First-principles data

HSE06 gives Pt on Mg's site in MgO in Fm-3m (net spin 1 μB at charge +1 and 2 μB at charge 0) (remark: a lower electronic state was found; such energies were too low in their lab check) a vertical emission energy if radiative (electron capture at charge +1) of 1.47 eV, a vertical photoionization energy (electron release from charge 0) of 4.83 eV, a vertical emission energy if radiative (hole capture at charge 0) of 1.71 eV and a vertical photoionization energy (hole release from charge +1) of 5.07 eV.

DD-PBE0 on HSE06 geometries gives S at the O position adjacent to Ga at the Si position in low quartz (SiO2) (charge +2, spin 1/2, about C1 symmetry, nucleus: Si with 3 O at 1.58 to 1.60 Å and 1 S at 2.35 Å, 2.35 Å from the atom with the most spin) (remark: the isotropic part lacks core polarization) an isotropic ²⁹Si hyperfine coupling a of 21.2 MHz and an axial ²⁹Si hyperfine coupling b (A∥ = a + 2b) of 0.92 MHz.